First-principles data

## BaYAgF6 (space group P-31c)
r²SCAN results
frequency of the strongest IR mode: 370 cm-1
intensity of the strongest IR band: 783 km/mol
combined IR intensity of all vibrational modes: 2224 km/mol
highest polar longitudinal optical phonon frequency: 459 cm-1